Computed values

RbAuTe (Pmma, No. 51) / r²SCAN+rVV10 / density: 6.41 g/cm³ / energy above competing phases: -53 meV/atom / cohesive energy: 3.12 eV/atom
Lu2Hf2O7 (P1, No. 1), ISPIN = 1 / r2SCAN / density: 10.02 g/cm³ / cohesive energy: 7.56 eV/atom [experiment: Lu2Hf2O7 (disordered fluorite, Fm-3m): density = 9.4 g/cm³ (approximate value)]
MnO (R-3m, No. 166), transition: Néel / r²SCAN+U fit to orders, Monte Carlo / Néel temperature by the fit to orders: 152 K [experiment: MnO (rock-salt, Fm-3m): Néel temperature = 116 K (neutron diffraction)]
Cu2PdBr6 (P-3, No. 147) / r2SCAN / energy of formation: -0.38 eV per atom
NaNH2 (P4_222, No. 93) / r2SCAN / energy of formation: -0.41 eV per atom [experiment: NaNH2 (Fddd): formation enthalpy = -28.4 kcal/mol (298 K)]
U2Ti (P6/mmm) / PBE / net moment: 0.00 μB per atom
Ag2HgSnS4 (P-42c) / r²SCAN+rVV10 / bulk modulus: 60 GPa
MnPtAs (Pmmn) / r2SCAN / net moment: 1.36 μB per atom